Computed values

(001) strontium zincate surface (space group #62), 16.9 Å thick film / PET-OMat-S+D3(BJ) (machine-learned potential) / surface energy γ 1.25 J m-2